First-principles data

compound & symmetry & system & method & remark & electron effective mass [m_e] \\
\hline
monoclinic C₁₈H₈N₄O₂ & C2/m & under 0.5 GPa pressure & SG4 & doubtful & 1.55 \\
tetragonal CsPbBr₃ & - & +1.2% equibiaxial strain in (001) & DFT (PBEsol) & - & 0.21 \\
rhombohedral La₂CoAlO₆ & R3̄ & - & hybrid DFT (HSE06) & - & 1.17 \\
cubic CaF₂ & - & -3% equibiaxial strain in (110) & DFT (r2SCAN) & - & 0.57 \\
rhombohedral Sc₃Y₂Ga₂N₇ & R3m & +2.4% equibiaxial strain in (0001) & DFT (PBEsol) & - & 0.36 \\
Ga2Al4P3Sb3 & Pmm2 & - & DFT (r2SCAN) & doubtful & 0.19 \\
tetragonal BaMgSbH & P4/nmm & - & DFT (r2SCAN) & - & 0.45 \\
Rb2CdGeSe4 & I-4 & - & DFT (r2SCAN) & - & 0.33 \\
ZrTiO4 & P-421m & -1% uniaxial strain along [001] & DFT (PBEsol) & doubtful & 1.16 \\
trigonal Mg₅ZnSe₃Te₃ & P3m1 & +0.75% equibiaxial strain in (112̄0) & DFT (PBEsol) & - & 0.17 \\
rhombohedral CdSnO₃ & R3̄c & - & DFT (r2SCAN) & - & 0.18 \\
orthorhombic CIN & Pmmn & - & PBEsol+D3(BJ) & - & 1.30 \\
rhombohedral Na₃ScCl₆ & R3 & - & SCAN & doubtful & 6.57 \\
wurtzite CuH & - & +2.4% equibiaxial strain in (0001) & DFT (PBEsol) & - & 0.16 \\
orthorhombic BaMg₂O₃ & Immm & - & TM & - & 0.55 \\
CaTiPb2O6 & F-43m & - & hybrid DFT (HSE06) & - & 0.36 \\
triclinic Na₃BrI₂ & P1 & 50% unlike-species pairs, P1 ordering & PBEsol+D3(BJ) & - & 0.37 \\
cubic CsTaCl₆ & F4̄3m & - & MS-B86bl & doubtful & 3.68 \\
monoclinic C₆Br₆ & P2₁/c & - & HSE06+D3 & - & 0.61 \\
monoclinic SnBr₄ & C2/c & under 8 GPa pressure & rVV10 & - & 0.30 \\
Ag3P11 & Cm & - & vdW-DF3-opt1 & - & 0.51 \\
monoclinic Li₂CdSiS₂Se₂ & C2 & - & mBJ & - & 0.30 \\
AgAs₂BiSe₆ & - & atomically thin sheet, lattice parameters set to AgP₂BiSe₆ values & revTPSS & - & 0.16 \\
monoclinic In₃GaAl₆As₆Sb₄ & C2 & [100] axis strained uniaxially by +1% & DFT (PBEsol) & - & 0.05 \\
monoclinic S & P2₁/c & under 4 GPa pressure & r²SCAN+D3(BJ) & doubtful & 1.11 \\
triclinic C₆H₁₂N₂S₄ & P1̄ & under 2 GPa pressure & HISS & doubtful & 0.56 \\
monoclinic C₁₄H₈S₂ & P2₁/c & lattice parameters set to C₁₄H₈Se₂ values & HSE06+D3(BJ) & doubtful & 2.37 \\
Rb2MnF5 & P4/mmm & on the lattice of Cs2MnF5 & DFT (PBEsol) & doubtful: the gap is so narrow that the bands may be inverted & 4.29 \\
anti-K2NiF4-type K₄OBr₂ & - & [110] axis strained uniaxially by +1% & DFT (PBEsol) & - & 0.38 \\
orthorhombic Pb₂ZrSnO₆ & Pmm2 & +2% equibiaxial strain in (001) & WC & - & 0.35 \\
orthorhombic Ag₂GeS₃ & Cmc2₁ & +2.4% equibiaxial strain in (100) & DFT (r2SCAN) & - & 0.17 \\
triclinic C₄H₆N₂O₄ & P1̄ & under 3 GPa pressure & r²SCAN+D3(BJ) & doubtful & 3.85 \\